Formula  Case  Theory  Remark  Result
a parallel bilayer of SnSe2 on ZrSe2 sliding from AbC AbC to AbC BcA stacking  sites lettered from the bottom, anions in capitals, strained to a common lattice  r2SCAN+rVV10  not checked against measurements  sliding barrier (out of AbC AbC stacking) 24.07 meV per unit cell; sliding barrier per area (out of AbC AbC stacking) 1.921 meV/Å²; sliding barrier (out of AbC BcA stacking) 7.58 meV per unit cell; peak interlayer shear stress (out of AbC AbC stacking) 377 MPa
gas-phase reaction MoCpH(CO)3 → MoH(CO)3 + Cp  -  a collision-limit estimate on PBE0-D3(BJ)  not checked against measurements  upper-limit estimate of log10(k$_{∞}$ / s⁻¹) at T = 200 °C -32.4; upper-limit estimate of log10(k$_{∞}$ / s⁻¹) at T = 300 °C -23.1; upper-limit estimate of log10(k$_{∞}$ / s⁻¹) at T = 400 °C -16.6